PBEsol on r²SCAN geometries gives one impact of a neutral 35 eV Ar atom on Si(100)-(2×1), with one F on each dimer atom (incident along the normal, aimed at a point 0.1 Å from the highest Si atom, on a line that passes 0.59 Å from F 1.5 Å above the top and 0.10 Å from Si at the top, slab at 0 K) (remark: not checked against measurements; one trajectory, not a mean) a lasting energy change (of the relaxed slab and whatever left it, at rest, over the untouched slab and the free projectile) of 3.07 eV.
B3LYP-D4/C-PCM predicts that the second transition state in the aqueous cleavage of the Si-C bond of Si(OH)3-CH(SiH3)2 (a cluster model of SiC or SiCO) by OH⁻ (3 further explicit waters, etchant at 1 mol/L, associative path; at this point: Si-C breaks and H transfer) has a Si-C distance (bond to the leaving group) of 2.699 Å and a magnitude of the imaginary frequency of 141 cm-1.